We ran HISS on a neutral missing P atom (VP) in Ba4PSn (P4/mmm, No. 123) (supercell of 24 atoms) and found that its D(E) averaged from about 0.4 eV below to about 0.4 eV above EF is 0.514 states/eV per atom.
We ran DFT-HSE06 on a substitutional Te impurity at the Se site (TeSe) (site 1 of 3) in BiLa6Se5 (C2/m, No. 12) (substituted fraction x = 1/15) and found that its D(E) averaged from about 0.4 eV below to about 0.4 eV above EF is 0.458 states/eV per atom.
When Al2YZn2 (I4/mmm, No. 139) is calculated with r2SCAN+SOC, the D(E) averaged from about 0.4 eV below to about 0.4 eV above EF is 0.261 states/eV per atom.
When a substitutional Ni impurity at the Pt site (Ni_Pt) (site 1 of 4) in GaPt9V2 (P4/mmm, No. 123) (5.56% Ni substitution) is calculated with MS1, the D(E) averaged from about 0.4 eV below to about 0.4 eV above EF is 0.677 states/eV per atom, the spin polarisation in the vicinity of the Fermi level is 34.54 %, the total spin moment ms of the cell is 5.733 μ_B and the max. atomic spin moment ms is 1.384 μ_B.
We ran r2SCAN+rVV10 on a substitutional Pd impurity at the Ru site (Pd_Ru) in RuV2 (I4/mmm, No. 139) (substituted fraction x = 1/9) and found that its D(E) averaged from about 0.4 eV below to about 0.4 eV above EF is 0.864 states/eV per atom.
When a substitutional Zr impurity at the Ca site (ZrCa) in AuCaSnY (F-43m, No. 216) (25% Zr substitution) is calculated with r2SCAN+SOC, the D(E) averaged from about 0.4 eV below to about 0.4 eV above EF is 0.545 states/eV per atom.
We ran BLYP on CuH6SrTi (F-43m, No. 216) and found that its D(E) averaged from about 0.4 eV below to about 0.4 eV above EF is 0.560 states/eV per atom, its spin polarisation in the vicinity of the Fermi level is 75.16 % and its max. atomic spin moment ms is 0.760 μ_B.
We ran DFT-r2SCAN on Ti substituting for Zr in ZrPdAs (P31m) (1 in 9) and found that its D(E) averaged from about 0.4 eV below to about 0.4 eV above EF is 0.596 states/eV per atom.
We ran DFT-r2SCAN on neutral antisite Al on the Ge sublattice (AlGe) in AlGe2Ni9 (P4/mmm, No. 123) (supercell of 48 atoms) and found that its D(E) averaged from about 0.4 eV below to about 0.4 eV above EF is 0.596 states/eV per atom, its spin polarisation in the vicinity of the Fermi level is -36.73 % and its max. atomic spin moment ms is 0.347 μ_B.
When a neutral missing Pd atom (VPd) (next to 12 Pd) in AlPd7 (Fm-3m, No. 225) (supercell of 32 atoms) is calculated with mBEEF, the D(E) averaged from about 0.4 eV below to about 0.4 eV above EF is 1.060 states/eV per atom.
When a substitutional Ag impurity at the Au site (AgAu) in AuBi6Pd3Sb2 (R-3, No. 148) (substituted fraction x = 1/4) is calculated with HSE03, the D(E) averaged from about 0.4 eV below to about 0.4 eV above EF is 0.399 states/eV per atom.
When a substitutional Pb impurity at the Nb site (PbNb) in 1T-NbTe2 (P-3m1, No. 164) (11.1% Pb substitution) is calculated with r2SCAN+rVV10 (remark: doubtful: the cells may differ in a second way, such as a distortion that only some of them made, so their differences needn't come from the stated change), the D(E) averaged from about 0.4 eV below to about 0.4 eV above EF is 0.483 states/eV per atom.
When a substitutional Cu impurity at the Ag site (CuAg) in AgAlY (P3m1, No. 156) (substituted fraction x = 1/18) is calculated with DFT-PBEsol, the D(E) averaged from about 0.4 eV below to about 0.4 eV above EF is 0.636 states/eV per atom.
When Cu5Pd3 (Cmmm, No. 65) is calculated with DFT-HSE06, the D(E) averaged from about 0.4 eV below to about 0.4 eV above EF is 0.229 states/eV per atom.
When a neutral Au vacancy in Sc4AuSe3 (P2/c) (32-atom cell) is calculated with DFT-r2SCAN, the D(E) averaged from about 0.4 eV below to about 0.4 eV above EF is 0.558 states/eV per atom.
We ran HISS on neutral antisite Zn on the Al sublattice (ZnAl) in AlCa5Zn2 (Fmmm, No. 69) (supercell of 32 atoms) and found that its D(E) averaged from about 0.4 eV below to about 0.4 eV above EF is 0.599 states/eV per atom.
When IrRh5W2 (Amm2, No. 38) is calculated with MS-B86bl, the D(E) averaged from about 0.4 eV below to about 0.4 eV above EF is 0.661 states/eV per atom.
We ran DFT-r2SCAN on FeMo4Ta5 (P4/mmm, No. 123) and found that its D(E) averaged from about 0.4 eV below to about 0.4 eV above EF is 0.675 states/eV per atom, its spin polarisation in the vicinity of the Fermi level is 5.97 % and its max. atomic spin moment ms is 1.776 μ_B.
We ran DFT-HSE06 on RhSrZn (Pnma, No. 62) and found that its D(E) averaged from about 0.4 eV below to about 0.4 eV above EF is 0.358 states/eV per atom.
We ran SG4 on Al3CuLa2 (P6_3/mmc, No. 194) and found that its D(E) averaged from about 0.4 eV below to about 0.4 eV above EF is 0.564 states/eV per atom.
When a substitutional Mn impurity at the Fe site (MnFe) in FePd6W (P4/mmm, No. 123) (substituted fraction x = 1/4) is calculated with r2SCAN+rVV10, the D(E) averaged from about 0.4 eV below to about 0.4 eV above EF is 0.601 states/eV per atom, the spin polarisation in the vicinity of the Fermi level is -21.01 %, the total spin moment ms of the cell is 18.64 μ_B and the max. atomic spin moment ms is 4.389 μ_B.
We ran BLYP on a substitutional Fe impurity (FeSn) in alpha-Sn (Fd-3m, No. 227) (6.25% Fe substitution) and found that its D(E) averaged from about 0.4 eV below to about 0.4 eV above EF is 0.514 states/eV per atom, its total spin moment ms of the cell is 3.304 μ_B and its max. atomic spin moment ms is 2.897 μ_B.
We ran DFT-HSE06 on Au substituting for Rh in TiRh3 (P63/mmc) (1 in 18) and found that its D(E) averaged from about 0.4 eV below to about 0.4 eV above EF is 0.607 states/eV per atom.
We ran DFT (LDA) on a neutral missing La atom (VLa) (15-fold site) in Co2La4Mg3 (P2/m, No. 10) (supercell of 36 atoms) and found that its D(E) averaged from about 0.4 eV below to about 0.4 eV above EF is 0.879 states/eV per atom.